face-centered cubic aluminum(100)/cubic magnesium selenide (100) junction by r2SCAN+rVV10 => shortest film–substrate distance 2.73 Å, interface dipole 0.389 eV
NiZn/alumina interface by r2SCAN with HSE06 band edges (remark: a learned potential made the glass; doubtful) => hole injection barrier 4.57 eV
β-Al0.25Ga1.75O3/β-AlGaO3 on β-Ga2O3(010) by a dielectric-dependent hybrid + SOC (remark: this method failed a lab check: barrier for holes) => hole barrier from β-Al0.25Ga1.75O3 into β-AlGaO3 0.0517 eV
Sc9Al3O2 (P-3m1) by DFT-r2SCAN => heat of formation -1.18 eV/atom
TiN on InP(001) by DFT-r2SCAN => interfacial energy γ 1.42 J m⁻²
F-43m AlAs(111)A on R-3m Bi2Se3(0001) by r2SCAN+rVV10 with HSE06 band edges => hole barrier from AlAs into Bi2Se3 -0.727 eV, electron barrier from Bi2Se3 into AlAs 1.03 eV
R-3m BaGeF6(01-12) on Pbcn MgNb2O6(110), fit 2 by r2SCAN+rVV10 with HSE06 band edges => hole barrier from BaGeF6 into MgNb2O6 -2.35 eV, electron barrier from MgNb2O6 into BaGeF6 1.02 eV
Ru2Si in contact with silicon(100), with segregated Te by DFT-r2SCAN => interfacial energy γ 0.116 J m⁻²
hexagonal cobalt(0001)/cubic lanthanum phosphide (100) junction by r2SCAN+rVV10 (remark: this method failed a lab check: work of separation) => interfacial work of separation 2.18 J m⁻²
AlPtMn (P63/mmc, hexagonal) by DFT-r2SCAN => heat of formation -0.83 eV/atom
cubic strontium zirconate (100)/cubic gallium antimonide (100) heterostructure, coincidence cell 2 by r2SCAN+rVV10 with HSE06 band edges => hole barrier from SrZrO3 into GaSb -3.15 eV, electron barrier from GaSb into SrZrO3 1.08 eV
CrB-type tantalum monoboride (010)/hexagonal technetium(0001) junction, coincidence cell 4 by r2SCAN+rVV10 => interfacial work of separation 5.34 J m⁻², shortest film–substrate distance 2.57 Å
bilayer Hf3Te2 by r2SCAN+rVV10 (remark: this method failed a lab check: work of separation) => work of adhesion 0.451 J m⁻²
P-3m1 SnS2(0001) on Immm Sr2PdO3(001) by r2SCAN+rVV10 with HSE06 band edges => hole barrier from SnS2 into Sr2PdO3 -0.893 eV, electron barrier from Sr2PdO3 into SnS2 -0.640 eV
tetragonal CdZnTe2(112) [zincblende (110)]/monoclinic Cu2SiS3(010) junction by r2SCAN+rVV10 => interfacial work of separation 0.277 J m⁻², shortest film–substrate distance 2.42 Å, interface dipole -0.270 eV
cubic zinc gallate (100)/chalcopyrite copper aluminum ditelluride (001) heterostructure by r2SCAN+rVV10 with HSE06 band edges => hole barrier from ZnGa2O4 into CuAlTe2 -3.30 eV, electron barrier from CuAlTe2 into ZnGa2O4 -0.995 eV
iron(110) deposited on baddeleyite-type zirconia(−111) by r2SCAN+rVV10 with HSE06 band edges => electron injection barrier 1.38 eV
Cd2Ge2AsP3 (C2, monoclinic) by DFT-HSE06 => calculated band gap 1.35 eV
W(110) on SrO(001) (rock salt structure) by r2SCAN+rVV10 with HSE06 band edges => electron injection barrier 1.57 eV
junction between GaP0.5625As0.4375 and aluminum phosphide, (001) orientation, at the in-plane lattice constant of In0.1875Al0.8125P by HSE06 + SOC => electron barrier from GaP0.5625As0.4375 into AlP -0.698 eV, hole barrier from GaP0.5625As0.4375 into AlP 0.799 eV, calculated energy gap of GaP0.5625As0.4375 2.00 eV, calculated energy gap of AlP 2.10 eV
rhombohedral sodium lutetium sulfide (10-14)/cubic gallium arsenide (100) junction, coincidence cell 2 by r2SCAN+rVV10 => interfacial work of separation 0.852 J m⁻², shortest film–substrate distance 2.50 Å, interface dipole -1.09 eV
P21/c MoO2(10-1) on Fddd Ag2SO4(001) by r2SCAN+rVV10 (remark: this method failed a lab check: work of separation) => interfacial work of separation 1.24 J m⁻²
monoclinic zirconium triselenide (101)/hexagonal silicon nitride (10-10) junction by r2SCAN+rVV10 => interfacial work of separation 0.707 J m⁻², shortest film–substrate distance 2.30 Å, interface dipole -0.824 eV
Im-3m Li(110) on Cmcm FeAl6(111) by r2SCAN+rVV10 => interfacial work of separation 1.67 J m⁻², shortest film–substrate distance 2.60 Å, contact potential difference Φ(Li) − Φ(FeAl6) -1.08 eV